DFT results

| Crystal | Symmetry | Case | Theory | Average nearest-neighbor distance ⟨d<sub>NN</sub>⟩ [Å] | Distance between the top and bottom atomic planes of the slab [Å] | Closest atom–atom distance [Å] |
|---|---|---|---|---|---|---|
| BaGd2PdO5 | P4/mbm | (101) surface, 8.7 Å film | DFT (PBEsol) | 2.152 | 7.869 | 1.927 |